Compound	Space group	System	Theory	Density of states within about 0.4 eV of the Fermi level [states/eV per atom]
Al₃Ga₂Sr₂Ba	P6₃/mmc, hexagonal	substitutional Hg impurity at the Ga site (Hg_Ga), on 1 of 8 sublattice sites	r²SCAN	0.388
IrRh	R-3m	neutral Rh vacancy, 32-atom cell	LDA	1.197